First-principles data

formula	symmetry	system	functional	remark	result	experiment
ordered Mg0.8Zn0.2S	I4/m	-	GGA-PBE	-	mass per unit volume 3.047 g/cc; mean distance to the closest neighbouring atom 2.582 Å; unit cell dimension a 8.224 Å; unit-cell parameter c 5.204 Å; average distance from the S site to its 6 nearest neighbors 2.601 Å	-
Al1 O3 Sc1	C2/c	-	GGA-PBE	-	min. optical phonon freq. at Γ (imag. as negative) -199.6 cm⁻¹	-
ordered Sn0.25Ge0.5Si0.25O2	C2/m	-3% isotropic strain within the (001) plane	DFT-LDA	-	electron effective mass 0.32 m_0	-
ordered Sc0.25Ga0.25Al0.5N	Pm	-1.6% isotropic strain within the (001) plane	GGA-PBE	-	volume 11.7 Å3/atom	-
Ga1 In1 O3	R32	-	SevenNet-0 (machine-learned potential)	-	formation energy from the elements -1.68 eV/atom	-
Ga3As2Sb	I-4m2	-	GGA-PBE	-	volume 25.9 Å3/atom	-
Bi2 O6 Ru1 Ti1	R3	-	DFT-LDA	doubtful: the gap is so narrow that the bands may be inverted	hole conductivity effective mass (directional harmonic mean) 1.517 m_0	-
Cs2 F6 Sn1	P-3m1	-	GGA-PBEsol	-	formation energy from the elements -2.79 eV/atom	-
Hg1 Pb1 S1 Se1	P4/mmm	-	GGA-PBEsol	-	bulk modulus B 61 GPa	-
ordered In0.5Ga0.5AlO3	R3	-	WC	-	hole conductivity effective mass (directional harmonic mean) 1.748 m_0	-
Mo1 Re1 S2 Se2	Pm	-	PBE+D3(BJ)	-	average distance from the Re site to its 6 nearest neighbors 2.463 Å	-
GeSSe	-	sheet	RPBE+D3	doubtful	E_vac − E_CBM 5.41 eV	-
C2 Na2 Pt1	P-3m1	-	HSE06@PBE	-	calculated electronic band gap 0.98 eV	-
YPt5	P6/mmm	-	RPBE	-	volume 18.7 Å3/atom	-
Fe2 Ge1 O6 Sr1	P4/mmm	at a pressure of 2 GPa	r²SCAN	-	DOS near EF (about ±0.2 eV) 0.167 states/eV per atom; spin polarization P close to the Fermi level -16.23 %; highest spin magnetic moment among all atomic sites 2.977 μB	-
Mg1 O3 Sn1	R32	uniaxial strain ε = +2.4% along [11-20]	GGA-PBEsol	-	volume 11.4 Å3/atom	-
β-Si3N4	P63/m	+1% biaxial strain in the (0001) plane	GGA-PBEsol	doubtful	electron effective mass 0.71 m_0	Si3N4 (amorphous): electron mass = 0.5 m_e (film, approximate value)
PbSiP2	R3m	-1.6% biaxial strain in the (0001) plane	optB88-vdW	-	total energy per atom referenced to zero strain 5.289 meV atom⁻¹; mean in-plane normal stress in the tension-positive convention -2.005 GPa	-
TiHfSiGe	Pmmm	on the lattice of TiNbSiGe	GGA-PBEsol	-	mean distance to the closest neighbouring atom 2.565 Å; average distance from the Hf site to its 12 nearest neighbors 2.871 Å	-
Fe4 O15 Sr6 Y2	C2	-	r²SCAN	-	net spin moment 0.00 μB per atom	-
N1 Zr1	P6_3/mmc	uniaxial strain ε = -0.5% along [0001]	r²SCAN	without LO-TO splitting	highest optical phonon frequency at Γ 473 cm⁻¹	-
TiFe3O6	R3	+1% biaxial strain in the (0001) plane	SevenNet-0 (machine-learned potential)	-	total energy per atom referenced to zero strain 1.681 meV atom⁻¹; mean in-plane normal stress in the tension-positive convention 2.536 GPa	-
ordered Al0.5In0.5GaS3	R3	under uniaxial strain of +3% in the [11-20] direction, other dimensions fixed	DFT-LDA	-	hole conductivity effective mass (directional harmonic mean) 0.597 m_0; total energy per atom referenced to zero strain 7.795 meV atom⁻¹; σ_uniaxial (tensile > 0) 4.549 GPa	-
ordered Sn0.5Si0.5O2	Cmmm	-0.75% isotropic strain within the (001) plane	GGA-PBEsol	-	volume 9.9 Å3/atom	-
Sb8 Si3 Zr3	P-6	-	r2SCAN+SOC	-	DOS near EF (about ±0.4 eV) 0.570 states/eV per atom	-
ordered BaZr0.5Ti0.5O3	Pmm2	+0.5% isotropic strain within the (010) plane	rigid-ion Morse (force field)	doubtful	volume 13.9 Å3/atom	-
Ni2Mn2O7	Fd-3m	-	PBE+U	-	formation energy from the elements -1.24 eV/atom	-
Hf1 Nb1 O4	P-4m2	uniaxial strain ε = +1% along [001]	GGA-PBEsol	-	DOS near EF (about ±0.2 eV) 0.651 states/eV per atom; total energy per atom referenced to zero strain 0.714 meV atom⁻¹; σ_uniaxial (tensile > 0) 2.819 GPa	-
MgScS2I	I-4m2	+1.5% biaxial strain in the (001) plane	r²SCAN	-	calculated lowest direct band-gap energy E_dir 2.450 eV	-
Ba1 Sn2 Zn2	P4/nmm	+2% isotropic strain within the (001) plane	GGA-PBEsol	-	out-of-plane strain ε⊥ for the (001) orientation -1.675 %	-
O8 Ru3 Ti1	Immm	(001) biaxial strain, ε∥ = +1.6%, ε⊥ = 0	r²SCAN	-	mean distance to the closest neighbouring atom 1.961 Å; shortest O nearest-neighbour distance 1.940 Å; maximum first-shell bond length around oxygen 2.045 Å	-
FeSi-type OsSi	-	+1% isotropic strain within the (111) plane	r²SCAN	-	calculated electronic band gap 0.61 eV	unstrained OsSi (cubic, P213): band gap = 0.34 eV